{"formula": "AgZn2InS4", "sg": "I-42m", "case": "(001) surface, ending in half a plane of Zn over 2 S, from the bulk band edges", "xc": "r2SCAN", "valence band maximum below the vacuum level [eV]": 5.7}
{"formula": "LiBH4·H2O", "sg": "P21/c", "case": "(100) surface, ending in H over H and H, from the bulk band edges", "xc": "r2SCAN+rVV10", "valence band maximum below the vacuum level [eV]": 7.5}
{"formula": "euclase (BeAlSiO4(OH))", "case": "(0 1 0) surface, BeOH termination above O, from the bulk band edges", "xc": "HSE06", "valence band maximum below the vacuum level [eV]": 8.2}
{"formula": "NiF3", "sg": "R-3", "case": "(0001) surface, ending in half a plane of Ni over 3 F, from the bulk band edges", "xc": "HSE06", "remark": "The electron affinity lies outside the usual range, so it may be wrong", "valence band maximum below the vacuum level [eV]": 11.4}
{"formula": "tetragonal Ba5Hf4S13", "sg": "I4/mmm", "case": "(1 0 0) surface, Ba5Hf4S13 termination above Ba5Hf4S13, from the bulk band edges", "xc": "r2SCAN+rVV10", "valence band maximum below the vacuum level [eV]": 5.0}
{"formula": "triclinic Cu5Sc5O13", "sg": "P1", "case": "(2 1 1) surface, O termination above O and 3 O, from the bulk band edges", "xc": "HSE06", "valence band maximum below the vacuum level [eV]": 5.7}
{"formula": "distorted inverse spinel LiCuVO4", "case": "(1 2 1) surface, O termination above half a layer of Li and 3 O, from the bulk band edges", "xc": "r2SCAN", "valence band maximum below the vacuum level [eV]": 6.6}
{"formula": "triclinic Ba3Al4O9", "sg": "P-1", "case": "(0 1 0) surface, O termination above 2 Al, from the bulk band edges", "xc": "r2SCAN", "valence band maximum below the vacuum level [eV]": 5.8}
{"formula": "triclinic C10H8CoN8O2", "sg": "P-1", "case": "(1 0 0) surface, O2H2 termination above H, from the bulk band edges", "xc": "HSE06", "valence band maximum below the vacuum level [eV]": 5.9}
{"formula": "SrBiS2F", "sg": "P4/nmm", "case": "(100) surface, ending in SrBiS2F over SrBiS2F, from the bulk band edges", "xc": "r2SCAN+rVV10", "valence band maximum below the vacuum level [eV]": 4.9}
{"formula": "tetragonal ZnGa2SiAs4", "sg": "I-42m", "case": "(1 1 0) surface, Ga2As2 termination above ZnSiAs2, from the bulk band edges", "xc": "HSE06", "valence band maximum below the vacuum level [eV]": 5.3}
{"formula": "Sr2V3O8", "sg": "C2/m", "case": "(31-1) surface, ending in O over O and V, from the bulk band edges", "xc": "HSE06", "valence band maximum below the vacuum level [eV]": 5.7}
{"formula": "cubic CaF2", "sg": "Fm-3m", "case": "(1 1 1) surface, F termination above Ca, from the bulk band edges", "xc": "r2SCAN", "valence band maximum below the vacuum level [eV]": 8.6, "expt.": "CaF2 (Fm-3m): ionisation energy = 11.96 eV (printed as work function, Fermi energy plus half the gap)"}
{"formula": "SrZn2N2", "sg": "P-3m1", "case": "(10-10) surface, ending in half a plane of Sr over ZnN, from the bulk band edges", "xc": "r2SCAN", "remark": "The ionisation energy lies outside the usual range, so it may be wrong", "valence band maximum below the vacuum level [eV]": 1.6}
{"formula": "LiNbF6", "sg": "R-3", "case": "(2-1-16) surface, ending in half a plane of F over F, 2 F, LiNb, half a plane of F and F, from the bulk band edges", "xc": "HSE06", "valence band maximum below the vacuum level [eV]": 12.1}
{"formula": "orthorhombic K2AgBi", "sg": "Cmcm", "case": "(1 1 0) surface, K termination above Bi, from the bulk band edges", "xc": "r2SCAN+rVV10", "valence band maximum below the vacuum level [eV]": 2.7}
{"formula": "CaCo2F6", "sg": "P-31m", "case": "(10-10) surface, ending in half a plane of CaF2 over CoF2, from the bulk band edges", "xc": "r2SCAN+U", "valence band maximum below the vacuum level [eV]": 6.2}
{"formula": "tetragonal AgCuCdGeSe4", "sg": "I-4", "case": "(1 0 3) surface, Ag termination above Se, from the bulk band edges", "xc": "r2SCAN+rVV10", "valence band maximum below the vacuum level [eV]": 5.2}
{"formula": "tetragonal MgTe", "sg": "P4_2/mnm", "case": "(1 0 0) surface, Mg termination above Te, from the bulk band edges", "xc": "r2SCAN+rVV10", "valence band maximum below the vacuum level [eV]": 6.4}
{"formula": "brookite (TiO2)", "case": "(0 1 0) surface, O termination above Ti, from the bulk band edges", "xc": "HSE06", "valence band maximum below the vacuum level [eV]": 8.9, "expt.": "TiO2 (anatase, I41/amd): ionisation energy = 7.3 eV (valence band maximum relative to vacuum)"}
{"formula": "trigonal BaZn3(BO3)2F2", "sg": "P-3", "case": "(10-10) surface, half a layer of BaZn termination above O, from the bulk band edges", "xc": "r2SCAN", "valence band maximum below the vacuum level [eV]": 6.4}
{"formula": "monoclinic Tm2OS2", "sg": "P2_1/c", "case": "(1 0 -2) surface, S termination above Tm, from the bulk band edges", "xc": "HSE06", "remark": "4f levels left out", "valence band maximum below the vacuum level [eV]": 6.2}
{"formula": "tetragonal ordered Mg0.75Zn0.25O", "sg": "P4/mmm", "case": "(1 1 0) surface, Mg3ZnO4 termination above Mg3ZnO4, from the bulk band edges", "xc": "r2SCAN", "valence band maximum below the vacuum level [eV]": 4.7}
{"formula": "Gd6IrO12", "sg": "R-3", "case": "(0001) surface, ending in 3 O over 3 O and 3 Gd, from the bulk band edges", "xc": "r2SCAN", "valence band maximum below the vacuum level [eV]": 5.9}
{"formula": "cubic BaLu2O4", "sg": "Fd-3m", "case": "(1 0 0) surface, half a layer of Ba termination above 2 O, from the bulk band edges", "xc": "r2SCAN", "valence band maximum below the vacuum level [eV]": 4.3}
{"formula": "monoclinic Ni3Sn(PO4)4", "sg": "Pm", "case": "(0 1 0) surface, 2 O termination above Ni2P2O4, from the bulk band edges", "xc": "HSE06", "valence band maximum below the vacuum level [eV]": 9.4}
{"formula": "Mg2SiO4", "sg": "P-3m1", "case": "(10-10) surface, ending in SiO over 2 O, from the bulk band edges", "xc": "HSE06", "valence band maximum below the vacuum level [eV]": 9.1}
{"formula": "tetragonal Na5CoO2S", "sg": "P4/mmm", "case": "(1 0 0) surface, Na2S termination above Na3CoO2, from the bulk band edges", "xc": "HSE06", "valence band maximum below the vacuum level [eV]": 3.9}
{"formula": "CsTl", "sg": "Fddd", "case": "(001) surface, ending in Cs over Cs and 2 Tl, from the bulk band edges", "xc": "r2SCAN", "valence band maximum below the vacuum level [eV]": 1.8}
{"formula": "monoclinic Cd2OS", "sg": "Cm", "case": "(3 0 -1) surface, OS (out of CdO2S2) termination above 2 Cd, from the bulk band edges", "xc": "HSE06", "valence band maximum below the vacuum level [eV]": 6.5}
{"formula": "tetragonal Sr2MnGe2O7", "sg": "P-42_1m", "case": "(1 1 0) surface, Sr termination above 2 O, from the bulk band edges", "xc": "HSE06", "valence band maximum below the vacuum level [eV]": 5.2}
{"formula": "Sr2FeSbO6", "sg": "I4/m", "case": "(110) surface, ending in O over FeSbO2, from the bulk band edges", "xc": "r2SCAN+U", "valence band maximum below the vacuum level [eV]": 6.2}